Calculated properties

HfNbMn2 (space group P4/mmm)
functional: DFT-PBEsol
electronic DOS in a window of about ±0.4 eV centered on the Fermi energy: 0.850 states/eV per atom
DOS spin polarization near E_F: -16.79 %
maximum local spin moment: 0.291 μB

YAg5 (space group F-43m), neutral missing Y atom, 24-atom host supercell
functional: DFT-PBEsol
electronic DOS in a window of about ±0.4 eV centered on the Fermi energy: 0.467 states/eV per atom

Y3NiIn2Ga3 (space group P31m), Cd substituting for Ga, 1 in 9
functional: DFT (LDA)
electronic DOS in a window of about ±0.4 eV centered on the Fermi energy: 0.423 states/eV per atom

YRuZn2 (space group I4/mmm), neutral Y-on-Zn antisite, 32-atom cell
functional: r²SCAN+rVV10
electronic DOS in a window of about ±0.4 eV centered on the Fermi energy: 0.378 states/eV per atom

WIr3 (space group Pm-3m), Ta substituting for W, 1 in 8
functional: MS2
electronic DOS in a window of about ±0.4 eV centered on the Fermi energy: 0.688 states/eV per atom

Sc5AsTe5 (space group C2/m), neutral missing Sc atom (site 3 of 3), 33-atom host supercell
functional: DFT (LDA)
electronic DOS in a window of about ±0.4 eV centered on the Fermi energy: 0.327 states/eV per atom

CoPtGeSi (space group Pmc21), Ni-for-Co substitution, 1 in every 8 substituted
functional: rev-vdW-DF2
electronic DOS in a window of about ±0.4 eV centered on the Fermi energy: 0.284 states/eV per atom

Cu3SbS4 (space group P-43m)
functional: sX-LDA
electronic DOS in a window of about ±0.4 eV centered on the Fermi energy: 0.137 states/eV per atom